Calculated properties

Formula & Space group & System & Theory & Density of electronic states g(E) within roughly 0.4 eV on either side of the Fermi level [states/eV per atom] \\
\hline
ZrB2 (zirconium boride) & P-3m1 & Ni_Zr, 1 in 18 & HSE06 & 0.131 \\